Calculated properties

LDA predicts that HgCdSeTe (space group R3m) has a density of states within about 0.2 eV of the Fermi level of 0.521 states/eV per atom and a mean Fermi velocity of 5.429 10⁵ m/s.

LDA gives VMoSi<sub>2</sub> (space group Pmmm) a density of states within about 0.2 eV of the Fermi level of 0.691 states/eV per atom and a mean Fermi velocity of 4.897 10⁵ m/s.

PBEsol gives Ir<sub>2</sub>PtNiSi<sub>4</sub> (space group Pm) a density of states within about 0.2 eV of the Fermi level of 0.230 states/eV per atom.

vdW-DF-cx gives CrMoO<sub>6</sub> (space group P4/mmm) (external pressure of 7.5 GPa) a density of states within about 0.2 eV of the Fermi level of 0.433 states/eV per atom.

r²SCAN+rVV10 predicts that Ti2TaNbRu4 (space group P4/mmm) (-2% uniaxial strain along [110]) has a density of states within about 0.2 eV of the Fermi level of 0.773 states/eV per atom.

PBE gives CoNiO<sub>2</sub> (space group P4/mmm) (remark: not the ground state) a density of states within about 0.2 eV of the Fermi level of 1.281 states/eV per atom, a mean Fermi velocity of 1.574 10⁵ m/s, a spin polarisation near the Fermi level of -57.83 % and a largest spin moment on one atom of 2.384 μB.

PBEsol predicts that Li<sub>2</sub>Ca<sub>4</sub>ZnCd (space group R-3m) (under biaxial strain of +1.5% in the (0001) plane) has a density of states within about 0.2 eV of the Fermi level of 0.976 states/eV per atom, an energy relative to the unstrained cell of 1.740 meV/atom and a mean in-plane stress, positive in tension of 0.754 GPa.

PBE gives SrAg<sub>2</sub>Si<sub>2</sub> (space group I4/mmm) (external pressure of 3 GPa) a density of states within about 0.2 eV of the Fermi level of 0.287 states/eV per atom.

PBE gives copper (space group I4/mmm) (external pressure of 9 GPa) a density of states within about 0.2 eV of the Fermi level of 0.304 states/eV per atom, a mean Fermi velocity of 10.93 10⁵ m/s and an enthalpy relative to the hcp structure of 27.84 meV/atom.

r²SCAN gives TiWN<sub>2</sub> (space group R-3m) a density of states within about 0.2 eV of the Fermi level of 0.504 states/eV per atom and a mean Fermi velocity of 6.006 10⁵ m/s.

LDA predicts that gallium-II (space group I-43d) has a density of states within about 0.2 eV of the Fermi level of 0.405 states/eV per atom.

WC predicts that YPdSn (space group F-43m) has a density of states within about 0.2 eV of the Fermi level of 1.159 states/eV per atom and a mean Fermi velocity of 2.765 10⁵ m/s.

PBEsol predicts that La<sub>2</sub>FeAlO<sub>6</sub> (space group P4/mmm) has a density of states within about 0.2 eV of the Fermi level of 0.277 states/eV per atom and a spin polarisation near the Fermi level of -55.26 %.

PBE gives CoNiSi4 (space group P4/mmm) (-1.5% biaxial strain in the (001) plane) a density of states within about 0.2 eV of the Fermi level of 0.186 states/eV per atom.

PBEsol gives InGe (space group F-43m) (at 4 GPa) a density of states within about 0.2 eV of the Fermi level of 0.605 states/eV per atom, a mean Fermi velocity of 7.621 10⁵ m/s, an elastic constant C11 of 57.96 GPa, an elastic constant C12 of 68.16 GPa and an elastic constant C44 of -7.77 GPa.

r²SCAN predicts that Si2GeSn (space group P3m1) (+1.6% biaxial strain in the (11-20) plane) has a density of states within about 0.2 eV of the Fermi level of 0.178 states/eV per atom, an energy relative to the unstrained cell of 4.698 meV/atom and a mean in-plane stress, positive in tension of 2.105 GPa.